Computed values

| crystal | space group | system | method | remark | result |
|---|---|---|---|---|---|
| Rh7Ta | Fm-3m | point defect O_i^{×}, 32-site supercell | DFT (r2SCAN) | - | density of states within about 0.4 eV of the Fermi level 0.947 states/eV per atom |
| SnAgNb4C2 | P-6m2 | point defect Sn_i^{×}, 32 atoms per supercell, pure elements as reference | r2SCAN+D3(BJ) | - | formation energy -0.1 eV |
| Hf3Si | I4/mmm | - | DFT (LDA) | - | density of states within about 0.2 eV of the Fermi level 0.765 states/eV per atom; mean Fermi velocity 3.501 10⁵ m/s |
| PdRuSc2 | P4/mmm | - | r2SCAN+SOC | - | density of states within about 0.2 eV of the Fermi level 0.274 states/eV per atom; mean Fermi velocity 5.395 10⁵ m/s |
| Pt7Cu | Fm-3m | - | vdW-DF3-opt2 | - | density of states within about 0.4 eV of the Fermi level 1.198 states/eV per atom |
| (010) ZnHgBe2Se4 surface | Cm | 5.8 Å thin film | hybrid DFT (HSE06) | - | surface energy 0.3 J/m² |
| (010) Ga5Co2La surface | Immm | 17.1 Å thin film | hybrid DFT (HSE06) | - | work function 3.9 eV |
| Nb3SnC | Cmcm | - | DFT (PBEsol) | - | formation energy -0.4 eV per atom |
| Al3As2Sb | Pmn2_1 | point defect Be_Al (next to 4 As), 1/12 substitution | hybrid DFT (HSE06) | - | calculated widest gap near the Fermi level 1.128 eV; calculated gap between filled and empty levels 0.000 eV |
| BaCu2Al | C2/m | - | DFT (r2SCAN) | - | volume 23 Å³ per atom |
| Zr3Hf3CN3 | P1 | point defect Ta_Zr (next to 2 C and 4 N), 1/9 substitution | hybrid DFT (HSE06) | doubtful: it includes the strain energy of another functional's geometry | substitution energy 1.2 eV |
| Ba3CaO4 | Pm-3m | - | rigid-ion Morse (force field) | - | shear modulus (Hill average) 32.70 GPa; Young's modulus (Hill average) 83.51 GPa; Poisson's ratio (Hill average) 0.277; longitudinal speed of sound in a polycrystal 4.364 km/s; transverse speed of sound in a polycrystal 2.424 km/s; elastic Debye temperature 299.9 K |
| LaFeCoB2 | I-4m2 | neutral La-on-Fe antisite, 25-atom cell | r2SCAN+rVV10 | doubtful: the average over energy may be far from the value at the Fermi level itself, and can even change the other way | density of states within about 0.4 eV of the Fermi level 0.504 states/eV per atom |
| GaFe5V4 | P4/mmm | - | MS-PBEl | - | magnetic moment 0.2 μB per atom |
| (001) PuK2Cl6 surface | C2/m | 12.0 Å thin film | DFT (r2SCAN) | doubtful: the cells may be in different spin or electronic states, so their differences needn't come from the stated change | largest spin moment on one atom 4.100 μB |
| Mo3As | Pm-3n | - | hybrid DFT (HSE06) | - | volume 15 Å³ per atom |
| Hf3Ru2Ir | P4/mmm | - | DFT (r2SCAN) | - | lattice constant a 3.267 Å; lattice constant c 9.574 Å |
| IrNiCuS4 | Imma | point defect Nb_Ir, 1/4 substitution | DFT (r2SCAN) | - | density of states within about 0.4 eV of the Fermi level 0.389 states/eV per atom |
| CaCu4In8 | C2/m | neutral In vacancy (site 4 of 4), 26-atom cell, from the pure elements | DFT (PBEsol) | - | formation energy -0.1 eV |
| InRh4Se8 | F-43m | - | OFR2 | - | density of states within about 0.4 eV of the Fermi level 0.574 states/eV per atom |
| (100) Ga2RuCa surface | Pnma | 3.7 Å thin film | hybrid DFT (HSE06) | doubtful: it includes the strain energy of another functional's geometry | surface energy 1.2 J/m² |
| CoSbTe | P21/c | - | MACE-MPA-0 (machine-learned potential) | - | volume 21 Å³ per atom |
| IrNi3 | P4/mmm | (110) surface, 7.3 Å film | HISS | doubtful: the cells may be in different spin or electronic states, so their differences needn't come from the stated change | work function 4.5 eV |
| PdMnP | P31m | point defect V_P^{×} (3-fold site), 27 atoms per supercell, pure elements as reference | SCAN | doubtful: it includes the strain energy of another functional's geometry | formation energy 1.1 eV |